Formula; Space group; Method; Result
IrO6Sr3; R-3; a learned potential, on slabs that it relaxed and DFT didn't; "area-weighted surface energy of the Wulff shape (MLIP-relaxed slabs, no DFT relaxation) 0.99 J m-2; area fraction of the dominant facet family in the Wulff shape (MLIP-relaxed slabs, no DFT relaxation) 47 %; flatness of the Wulff construction from slabs optimized with a machine-learned interatomic potential and not with DFT 1; elongation of the equilibrium crystal shape from slabs relaxed with a machine-learned potential rather than DFT 1.02; Wulff particle sphericity Ψ (surface slabs relaxed by a machine-learning force field, not DFT) 0.94"
Bi2Ni10PbZn8; I4/mmm; r2SCAN; "shear modulus 34 GPa; E-modulus 89 GPa"